a collision-limit estimate on ωB97M-V//PBE0-D3(BJ) predicts that the gas-phase reaction [Ga(SiH3)3]2 → 2 Ga(SiH3)3 (remark: not checked against measurements; at the collision or kT/h limit) has a log10 of an upper bound on the high-pressure rate constant in s⁻¹ (300 °C) of 13.1 and a log10 of an upper bound on the high-pressure rate constant in s⁻¹ (400 °C) of 13.1.
a collision-limit estimate on CCSD(T)//PBE0-D3(BJ) gives the gas-phase reaction AsCl3 → AsCl2 + Cl (remark: not checked against measurements) a log10 of an upper bound on the high-pressure rate constant in s⁻¹ (200 °C) of -15.7, a log10 of an upper bound on the high-pressure rate constant in s⁻¹ (300 °C) of -10.0 and a log10 of an upper bound on the high-pressure rate constant in s⁻¹ (400 °C) of -6.0.
a collision-limit estimate on PBE0-D3(BJ) predicts that the gas-phase reaction Sb(OMe)3 → Sb(OMe)2 + OMe (remark: not checked against measurements) has a log10 of an upper bound on the high-pressure rate constant in s⁻¹ (200 °C) of -14.1, a log10 of an upper bound on the high-pressure rate constant in s⁻¹ (300 °C) of -8.4 and a log10 of an upper bound on the high-pressure rate constant in s⁻¹ (400 °C) of -4.4.
a collision-limit estimate on r²SCAN-D4//PBE0-D3(BJ) predicts that the gas-phase reaction GeMe3(Me-amd) → GeMe3 + Me-amd (Me-amd: N,N'-dimethylacetamidinato) (remark: not checked against measurements) has a log10 of an upper bound on the high-pressure rate constant in s⁻¹ (200 °C) of -13.1, a log10 of an upper bound on the high-pressure rate constant in s⁻¹ (300 °C) of -7.3 and a log10 of an upper bound on the high-pressure rate constant in s⁻¹ (400 °C) of -3.2.
a collision-limit estimate on ωB97M(2)//PBE0-D3(BJ) predicts that the gas-phase reaction SeMe(OiPr) → SeMe + OiPr (remark: not checked against measurements) has a log10 of an upper bound on the high-pressure rate constant in s⁻¹ (200 °C) of -7.5, a log10 of an upper bound on the high-pressure rate constant in s⁻¹ (300 °C) of -2.9 and a log10 of an upper bound on the high-pressure rate constant in s⁻¹ (400 °C) of 0.3.
a collision-limit estimate on ωB97M-V//PBE0-D3(BJ) predicts that the gas-phase reaction Y(hmds)3 → Y(hmds)2 + hmds (hmds: bis(trimethylsilyl)amido) (remark: not checked against measurements; the functionals disagree widely) has a log10 of an upper bound on the high-pressure rate constant in s⁻¹ (200 °C) of -33.8, a log10 of an upper bound on the high-pressure rate constant in s⁻¹ (300 °C) of -23.9 and a log10 of an upper bound on the high-pressure rate constant in s⁻¹ (400 °C) of -16.9.
a collision-limit estimate on ωB97M(2)//PBE0-D3(BJ) gives the gas-phase reaction [YI3]2 → 2 YI3 (remark: not checked against measurements) a log10 of an upper bound on the high-pressure rate constant in s⁻¹ (200 °C) of -3.8, a log10 of an upper bound on the high-pressure rate constant in s⁻¹ (300 °C) of 0.2 and a log10 of an upper bound on the high-pressure rate constant in s⁻¹ (400 °C) of 3.0.
a collision-limit estimate on ωB97M(2)//PBE0-D3(BJ) predicts that the gas-phase reaction W(NtBu)2(OtBu)2 → W(NtBu)2(OtBu) + OtBu (remark: not checked against measurements) has a log10 of an upper bound on the high-pressure rate constant in s⁻¹ (200 °C) of -26.9, a log10 of an upper bound on the high-pressure rate constant in s⁻¹ (300 °C) of -18.4 and a log10 of an upper bound on the high-pressure rate constant in s⁻¹ (400 °C) of -12.4.
a collision-limit estimate on ωB97M-V//PBE0-D3(BJ) predicts that the gas-phase reaction Hf(iPr)(OMe)3 → Hf(OMe)3 + iPr (remark: not checked against measurements) has a log10 of an upper bound on the high-pressure rate constant in s⁻¹ (200 °C) of -10.0, a log10 of an upper bound on the high-pressure rate constant in s⁻¹ (300 °C) of -4.6 and a log10 of an upper bound on the high-pressure rate constant in s⁻¹ (400 °C) of -0.7.
a collision-limit estimate on ωB97M(2)//PBE0-D3(BJ) predicts that the gas-phase reaction GaCl2(NMe2) → GaCl(NMe2) + Cl (remark: not checked against measurements) has a log10 of an upper bound on the high-pressure rate constant in s⁻¹ (200 °C) of -29.6, a log10 of an upper bound on the high-pressure rate constant in s⁻¹ (300 °C) of -21.4 and a log10 of an upper bound on the high-pressure rate constant in s⁻¹ (400 °C) of -15.7.
a collision-limit estimate on ωB97M(2)//PBE0-D3(BJ) gives the gas-phase reaction LiH → Li + H (remark: not checked against measurements) a log10 of an upper bound on the high-pressure rate constant in s⁻¹ (200 °C) of -10.9, a log10 of an upper bound on the high-pressure rate constant in s⁻¹ (300 °C) of -6.4 and a log10 of an upper bound on the high-pressure rate constant in s⁻¹ (400 °C) of -3.2.
a collision-limit estimate on ωB97M-V//PBE0-D3(BJ) gives the gas-phase reaction W(C6H6)(CO)3 → W(C6H6)(CO)2 + CO (remark: not checked against measurements; a ground state's spin is unsure) a log10 of an upper bound on the high-pressure rate constant in s⁻¹ (200 °C) of -8.1, a log10 of an upper bound on the high-pressure rate constant in s⁻¹ (300 °C) of -3.5 and a log10 of an upper bound on the high-pressure rate constant in s⁻¹ (400 °C) of -0.3.